Computed values

formula	system	functional	remark	areal density of O(film)–Ru(electrode) contacts [per nm²]	minimum O(film)–Ru(electrode) interatomic distance d_min [Å]	average length of interfacial contacts between O atoms of the film and Ru atoms of the electrode [Å]	areal density of Ti(film)–Ru(electrode) contacts [per nm²]	minimum Ti(film)–Ru(electrode) interatomic distance d_min [Å]	average length of interfacial contacts between Ti atoms of the film and Ru atoms of the electrode [Å]
shorted capacitor of tetragonal (P4mm) BaTiO3 (001) between Ru(0001) electrodes	11 cation planes thick, ending in TiO2, hcp Ru strained to fit the film, abrupt single-domain model, at the interface that the polarization points toward	r²SCAN+rVV10	not checked against measurements	12.7	2.14	2.22	27.6	2.45	2.97